r²SCAN+rVV10 gives TlHfH₂Cl₈ (space group C2/m, #12) a N(EF) including spin-orbit coupling of 0.13 per eV per atom.
r2SCAN predicts that Ca8Ir2Au (space group Cm) has a N(EF) including spin-orbit coupling of 0.44 per eV per atom.
r2SCAN predicts that Pt₂Cu₉Au (space group P4/mmm, #123) has a N(EF) including spin-orbit coupling of 0.27 per eV per atom.
r2SCAN predicts that Au₃InBi (space group P2₁/m, #11) has a N(EF) including spin-orbit coupling of 0.36 per eV per atom.
r2SCAN gives Ta5Mn24 (space group I-43m) a N(EF) including spin-orbit coupling of 0.72 per eV per atom and a binding energy per atom relative to free atoms (SOC included) of 3.96 eV atom⁻¹.
r2SCAN predicts that Ta₄CoP (space group I422, #97) has a N(EF) including spin-orbit coupling of 0.34 per eV per atom and a binding energy per atom relative to free atoms (SOC included) of 6.94 eV atom⁻¹.
r2SCAN predicts that Pt₉Ga₂Sb (space group P4/mmm, #123) has a N(EF) including spin-orbit coupling of 0.44 per eV per atom.
r²SCAN+rVV10 predicts that Sc₂HI₃ (space group C2/m, #12) has a N(EF) including spin-orbit coupling of 0.21 per eV per atom.
r2SCAN predicts that Gd₃Ni₈Sn₄ (space group P6₃mc, #186) has a N(EF) including spin-orbit coupling of 0.85 per eV per atom.
r2SCAN predicts that Ta2WMo8 (space group C2/m) has a N(EF) including spin-orbit coupling of 0.45 per eV per atom.
r2SCAN predicts that Sc₃IrIn₃Ge₂ (space group P-62m, #189) has a N(EF) including spin-orbit coupling of 0.28 per eV per atom.
r2SCAN predicts that SrScPt₂Cu (space group I-4m2, #119) has a N(EF) including spin-orbit coupling of 0.45 per eV per atom.
r²SCAN+rVV10 predicts that La₄Bi₂N₂Se (space group C2/m, #12) has a N(EF) including spin-orbit coupling of 0.24 per eV per atom.
r2SCAN gives BaTa₂F₁₁ (space group Ibam, #72) a N(EF) including spin-orbit coupling of 0.07 per eV per atom.
r2SCAN gives CaY2MgAu4 (space group R-3m) a N(EF) including spin-orbit coupling of 0.49 per eV per atom.
r2SCAN gives TaMnFe₄ (space group F-43m, #216) a N(EF) including spin-orbit coupling of 0.43 per eV per atom and a binding energy per atom relative to free atoms (SOC included) of 4.97 eV atom⁻¹.
r2SCAN predicts that Ag₂Au₅Zn₅ (space group C2/m, #12) has a N(EF) including spin-orbit coupling of 0.27 per eV per atom.
r2SCAN predicts that SrPdPtAl₅ (space group Imm2, #44) has a N(EF) including spin-orbit coupling of 0.30 per eV per atom.
r2SCAN gives Sr₂PtScO₆ (space group Fm-3m, #225) a N(EF) including spin-orbit coupling of 0.35 per eV per atom.
r2SCAN gives Sr₂RhPtN (space group P4/mmm, #123) a N(EF) including spin-orbit coupling of 0.19 per eV per atom.
r²SCAN+rVV10 gives Y₈Pt₃Te₄Se (space group R-3m, #166) a N(EF) including spin-orbit coupling of 0.61 per eV per atom.
r2SCAN predicts that Sr₂CaAu₄Al₃ (space group P-4m2, #115) has a N(EF) including spin-orbit coupling of 0.52 per eV per atom.
r2SCAN gives HfCo4B (space group P6/mmm) a N(EF) including spin-orbit coupling of 0.98 per eV per atom and a binding energy per atom relative to free atoms (SOC included) of 5.35 eV atom⁻¹.
r²SCAN+rVV10 predicts that In₆IrCl₁₀ (space group P-1, #2) has a N(EF) including spin-orbit coupling of 0.15 per eV per atom.